Within a collision-limit estimate on ωB97M(2)//PBE0-D3(BJ), the gas-phase reaction Sn(OEt)4 → Sn(OEt)3 + OEt (remark: not checked against measurements) is found to have a common logarithm of an upper bound on the high-pressure-limit rate constant in s⁻¹ at 200 °C of -14.2, a common logarithm of an upper bound on the high-pressure-limit rate constant in s⁻¹ at 300 °C of -7.9 and a common logarithm of an upper bound on the high-pressure-limit rate constant in s⁻¹ at 400 °C of -3.5. the gas-phase reaction SiH3Et → SiH3 + Et was studied in a collision-limit estimate on PBE0-D3(BJ) (remark: not checked against measurements), where its common logarithm of an upper bound on the high-pressure-limit rate constant in s⁻¹ at 200 °C equals -18.2, its common logarithm of an upper bound on the high-pressure-limit rate constant in s⁻¹ at 300 °C equals -11.7 and its common logarithm of an upper bound on the high-pressure-limit rate constant in s⁻¹ at 400 °C equals -7.2. the gas-phase reaction AlEt2Cl → AlEt2 + Cl was studied in a collision-limit estimate on ωB97M-V//PBE0-D3(BJ) (remark: not checked against measurements), where its common logarithm of an upper bound on the high-pressure-limit rate constant in s⁻¹ at 200 °C equals -40.8, its common logarithm of an upper bound on the high-pressure-limit rate constant in s⁻¹ at 300 °C equals -30.8 and its common logarithm of an upper bound on the high-pressure-limit rate constant in s⁻¹ at 400 °C equals -23.7. the gas-phase reaction InCl2(acac) → InCl2 + acac (acac: acetylacetonato) was studied in a collision-limit estimate on ωB97M-V//PBE0-D3(BJ) (remark: not checked against measurements), where its common logarithm of an upper bound on the high-pressure-limit rate constant in s⁻¹ at 200 °C equals -19.5, its common logarithm of an upper bound on the high-pressure-limit rate constant in s⁻¹ at 300 °C equals -12.5 and its common logarithm of an upper bound on the high-pressure-limit rate constant in s⁻¹ at 400 °C equals -7.5. Within a collision-limit estimate on CCSD(T)//PBE0-D3(BJ), the gas-phase reaction Ta(NMe2) → Ta + NMe2 (remark: not checked against measurements; spin-orbit coupling is treated only roughly; the program warned about an electronic state) is found to have a common logarithm of an upper bound on the high-pressure-limit rate constant in s⁻¹ at 200 °C of -17.1, a common logarithm of an upper bound on the high-pressure-limit rate constant in s⁻¹ at 300 °C of -11.3 and a common logarithm of an upper bound on the high-pressure-limit rate constant in s⁻¹ at 400 °C of -7.2. the gas-phase reaction RhCp(C4H6) → Rh(C4H6) + Cp (C4H6: butadiene) was studied in a collision-limit estimate on ωB97M-V//PBE0-D3(BJ) (remark: not checked against measurements; unsure, as CCSD(T) disagrees), where its common logarithm of an upper bound on the high-pressure-limit rate constant in s⁻¹ at 200 °C equals -25.3, its common logarithm of an upper bound on the high-pressure-limit rate constant in s⁻¹ at 300 °C equals -17.2 and its common logarithm of an upper bound on the high-pressure-limit rate constant in s⁻¹ at 400 °C equals -11.5. Within a collision-limit estimate on ωB97M(2)//PBE0-D3(BJ), the gas-phase reaction LaPh3 → LaPh2 + Ph (remark: not checked against measurements) is found to have a common logarithm of an upper bound on the high-pressure-limit rate constant in s⁻¹ at 200 °C of -17.1, a common logarithm of an upper bound on the high-pressure-limit rate constant in s⁻¹ at 300 °C of -10.8 and a common logarithm of an upper bound on the high-pressure-limit rate constant in s⁻¹ at 400 °C of -6.4. Within a collision-limit estimate on ωB97M(2)//PBE0-D3(BJ), the gas-phase reaction [Ti(NH2)4]2 → 2 Ti(NH2)4 (remark: not checked against measurements) is found to have a common logarithm of an upper bound on the high-pressure-limit rate constant in s⁻¹ at 200 °C of 8.4, a common logarithm of an upper bound on the high-pressure-limit rate constant in s⁻¹ at 300 °C of 10.7 and a common logarithm of an upper bound on the high-pressure-limit rate constant in s⁻¹ at 400 °C of 12.3.